According to PET-MAD-S 1.6 (machine-learned potential), CdAl (space group Pm-3m, no. 221) has an energy relative to the Fd-3m structure of 22.04 meV/atom.

At the PBE+D3(BJ) level, 2H-SnS2 (space group P-3m1) shows an energy relative to the Fd-3m structure of -5.18 meV/atom.

At the MACE-MPA-0 (machine-learned potential) level, fluorite-type germanium(IV) oxide shows an energy relative to the Fd-3m structure of 462.9 meV/atom.

At the GGA-PBE level, willemite-II trisilicon tetranitride (remark: doubtful: it includes the strain energy of another functional's geometry) shows an energy relative to the Fd-3m structure of -38.33 meV/atom.

According to r²SCAN+rVV10, TiS$_2$ (titanium disulphide) (space group Pa-3, no. 205) (remark: doubtful: it includes the strain energy of another functional's geometry) has an energy relative to the Fd-3m structure of 295.6 meV/atom.

According to PBEsol+D3, inverse spinel MgGa2O4 (space group Imma) (remark: doubtful: it includes the strain energy of another functional's geometry) has an energy relative to the Fd-3m structure of 10.97 meV/atom.

According to GGA-PBE, MgAg$_2$ (space group Cmcm, no. 63) (remark: doubtful: it includes the strain energy of another functional's geometry) has an energy relative to the Fd-3m structure of -90.49 meV/atom.

At the SevenNet-0 (machine-learned potential) level, rutile molybdenum(IV) oxide (space group P4$_2$/mnm, no. 136) (remark: doubtful: it includes the strain energy of another functional's geometry) shows an energy relative to the Fd-3m structure of -460.4 meV/atom.